Task: estimate the LDA result for ScFe₆Sn₆ (space group #191).
Answer: near-Fermi-level density of states (DOS, window half-width ≈ 0.4 eV) 0.923 states/eV per atom, spin polarization around the Fermi energy -32.56 % and largest single-site spin moment (m_max) 2.060 Bohr magnetons

Task: estimate the PBE+D3(BJ) result for Na7AgB4O10 (space group P1).
Answer: calculated VBM–CBM gap 2.69 eV

Task: estimate the LDA result for TiVSi₄ (space group #22) (with the lattice vectors of TiNbSi₄).
Answer: near-Fermi-level density of states (DOS, window half-width ≈ 0.2 eV) 0.350 states/eV per atom

Task: estimate the GLLB-SC result for Na3SbS3 (space group R3c) (at 6 GPa) (remark: doubtful).
Answer: effective mass of electrons 0.86 mₑ

Q: What does rSCAN give for AuPdIn₈ (space group #21) (remark: doubtful: the k-mesh, or the interpolation on it, may be too coarse)?
A: The near-Fermi-level density of states (DOS, window half-width ≈ 0.2 eV) is 0.434 states/eV per atom.

Q: What does HSE03 give for BaCaTi₂O₆ (space group #25) (uniaxially strained by +4.5% along [010])?
A: The calculated Eg^dir is 3.351 eV.

Task: estimate the PBE result for TiWNi2Si4 (space group P2/m).
Answer: cell parameter a 4.565 Å, cell length b 3.380 Å, length of lattice vector c 6.965 Å, volumetric mass density 7.132 g cm⁻³, mean nearest-neighbour (NN) spacing 2.415 Å and interaxial angle β in the conventional cell 90.25 degrees

Task: estimate the r²SCAN result for CdZnSn₄O₁₀ (space group #38).
Answer: effective mass of electrons 0.23 mₑ

Task: estimate the MACE-MPA-0 (machine-learned potential) result for LaBiAl2O6 (space group I-42m).
Answer: lowest optical phonon frequency at Γ (imaginary shown as negative) -120.4 cm-1

Q: What does PBEsol give for CdZnSe₂ (space group #160) (biaxially strained by +2% in the (0001) plane)?
A: The lowest optical phonon frequency at Γ (imaginary shown as negative) is 41.90 cm-1.

Task: estimate the GLLB-SC result for W₃MoS₄Se₄ (space group #156) (biaxially strained by -1% in the (0001) plane).
Answer: calculated VBM–CBM gap 1.19 eV

Task: estimate the BLYP result for B2 ZrPd (space group #221).
Answer: near-Fermi-level density of states (DOS, window half-width ≈ 0.2 eV) 1.215 states/eV per atom and average Fermi velocity 4.728 10⁵ m/s

Task: estimate the rVV10 result for LiAsO₃ (space group #160).
Answer: effective mass of electrons 0.37 mₑ

Task: estimate the PBEsol+U result for Mn2SeTe (space group P2/m) (-3% uniaxial strain along [001]).
Answer: net magnetic moment μ 0.00 μ_B/atom

Q: What does r²SCAN give for SnPb₆Ge₇ (space group #5)?
A: The near-Fermi-level density of states (DOS, window half-width ≈ 0.4 eV) is 0.125 states/eV per atom.

Task: estimate the r²SCAN result for a 2D sheet of CdI₂ (isotropic in-plane strain of -2%).
Answer: E(ε) − E(0) 6.020 meV atom⁻¹ and mean in-plane stress (σxx + σyy)/2 (negative in compression) -0.839 N/m